First-principles data

Calculations on HfZrSi (space group P6₃/mmc, hexagonal) with hybrid DFT (HSE06) yield an elastic constant C33 of 242.0 GPa, an elastic constant C44 of 79.00 GPa, a Poisson's ratio (Hill average) of 0.262, a longitudinal speed of sound in a polycrystal of 5.191 km/s, a transverse speed of sound in a polycrystal of 2.946 km/s and an elastic Debye temperature of 368.8 K.
Calculations on w-AlN (shear strain of +1.12% between the [0001] and [112̄0] directions) with DFT-PBEsol yield an energy relative to the unstrained cell of 0.455 meV/atom and a shear stress of 1.249 GPa.
Calculations on LaY₃Se₆ (space group Fdd2, orthorhombic) with DFT-PBEsol yield a longitudinal speed of sound in a polycrystal of 3.786 km/s, a transverse speed of sound in a polycrystal of 2.172 km/s and an elastic Debye temperature of 233.4 K.
Calculations on LaAgPb (space group P6₃mc, hexagonal) with optPBE-vdW yield a volume of 28.2 Å³ per atom.
Calculations on Ge₄SSe₃ (space group R3̄m, rhombohedral) with rev-vdW-DF2 yield a volume of 22.4 Å³ per atom.
Calculations on SrMg₂O₃ (space group Immm, orthorhombic) with DFT-PBEsol yield a density of 4.194 g/cm³, a mean distance to the nearest neighbour of 2.123 Å, a lattice constant a of 3.334 Å, a lattice constant b of 4.140 Å, a lattice constant c of 10.57 Å and a mean distance from the Sr site to its 8 nearest neighbours of 2.673 Å.
With PBEsol+DMFT, we obtain for BaSrFe2O6 (space group Fm-3m) a largest lasting moment of a d shell in the paramagnet of 3.762 μB and a largest instantaneous moment of a d shell of 3.923 μB.
Calculations on PtCu (space group P4/mmm, tetragonal) with DFT-PBEsol yield a density of states within about 0.2 eV of the Fermi level of 1.026 states/eV per atom, a mean Fermi velocity of 3.724 10⁵ m/s, a Drude plasma energy (mean over directions) of 6.761 eV, a Drude plasma energy (in the basal plane) of 6.965 eV, a Drude plasma energy (along c) of 6.335 eV and a resistivity times mean free path, ρλ (mean over directions) of 6.581 10⁻¹⁶ Ω m².
With hybrid DFT (HSE06), we obtain for Rb2As2Cl3F5 (space group P1) (remark: doubtful) a mean electron effective mass of 2.00 electron masses.
With vdW-DF-C09, we obtain for VZnSe₂ (space group P4̄m2, tetragonal) a density of states within about 0.4 eV of the Fermi level of 0.639 states/eV per atom and a largest spin moment on one atom of 2.607 μB.
Calculations on Ta₃Pd₂ (space group I4/mmm, tetragonal) ((001) in-plane biaxial strain of -2%) with EAM (force field) yield a volume of 17.2 Å³ per atom.
Calculations on La₂PtCuN (space group P4/mmm, tetragonal) with PET-OMat-S (machine-learned potential) yield a volume of 20.2 Å³ per atom.
Calculations on Tl₂CdSnTe₄ (space group I4̄2m, tetragonal) with DFT-PBEsol yield a volume of 40.8 Å³ per atom.
With rVV10, we obtain for InPbS₃ (space group P3̄1m, trigonal) (remark: without LO-TO splitting) a highest zone-center phonon frequency of 286 cm⁻¹.
With r2SCAN+rVV10, we obtain for SiSbH (space group R3m, rhombohedral) a calculated band gap of 1.62 eV.
With DFT-PBEsol, we obtain for In₂AlGaB₂P₆ (space group P1, triclinic) a hole mass (harmonic mean over directions) of 0.252 m_e, a shear modulus (Hill average) of 55.66 GPa, a Young's modulus (Hill average) of 139.5 GPa, a highest zone-centre vibration of the computed cell of 696.7 cm⁻¹, an energy of mixing from InGaBP3 and InAlBP3 in the Cm structure of 0.116 meV/atom and a Poisson's ratio (Hill average) of 0.254.
Calculations on Mg2Sc6BO (space group Fm-3m) with hybrid DFT (HSE06) yield a formation energy of -0.75 eV per atom.
Calculations on Sr₂CaO₃ (space group P3̄m1, trigonal) with rSCAN yield a volume of 16.0 Å³ per atom.
Calculations on Sr₂CoZnO₂Se₂ (space group P3m1, trigonal) (under uniaxial strain of -1% in the [112̄0] direction) with CHGNet 0.3.0+D3(BJ) (machine-learned potential) (remark: not the ground state) yield a volume of 20.0 Å³ per atom.
Calculations on Hf₂NbAs (space group P4/mmm, tetragonal) with rVV10 yield a calculated band gap of 0.00 eV.
With LDA (VWN), we obtain for DySc4 (space group I4/mmm) a density of states within about 0.2 eV of the Fermi level of 3.670 states/eV per atom, a spin polarisation near the Fermi level of -54.12 % and a largest spin moment on one atom of 4.713 μB.
Calculations on TaMoCN (space group Pmn21) with DFT-PBEsol yield a resistivity at 300 K of 45.8 μΩ cm.
With DFT-PBEsol, we obtain for PdIn₂SnBi (space group P3m1, trigonal) (fixed CuIn₂SnBi cell) a density of states within about 0.2 eV of the Fermi level of 0.427 states/eV per atom.
With PBEsol+D3(BJ)-ATM, we obtain for BeCdO₂ (space group I4̄2d, tetragonal) (pressure: 6 GPa) a volume of 9.8 Å³ per atom.
Calculations on Ru₂RhPt (space group P2/m, monoclinic) with DFT-PBEsol yield a longitudinal speed of sound in a polycrystal of 6.138 km/s, a transverse speed of sound in a polycrystal of 3.508 km/s and an elastic Debye temperature of 484.2 K.
Calculations on Fr2ZnH4 (space group I4/mmm) with DFT-PBEsol yield a volume of 18.3 Å³ per atom.
With PET-MAD-S 1.6 (machine-learned potential), we obtain for TiGe (space group Immm) (remark: without LO-TO splitting) a highest zone-center phonon frequency of 318 cm⁻¹.
Calculations on InGeTe₂ (space group R3̄m, rhombohedral) (under uniaxial strain of -1% in the [11̄00] direction) with PET-OMat-S (machine-learned potential) (remark: without LO-TO splitting) yield a highest zone-center phonon frequency of 154 cm⁻¹.
Calculations on HfGeS₄ (space group I4₁/a, tetragonal) with DFT (r2SCAN) yield a calculated band gap of 0.35 eV.
Calculations on Ga₄NPAs₂ (space group Pm, monoclinic) with hybrid DFT (HSE06) yield a formation energy of -0.31 eV per atom.
Calculations on Be₃ZnS₂Se₂ (space group R3m, rhombohedral) with DFT (r2SCAN) yield a mean electron effective mass of 0.38 electron masses.
With BEEF-vdW, we obtain for FeCoSn4 (space group I422) a net magnetic moment of 0.40 μB per atom.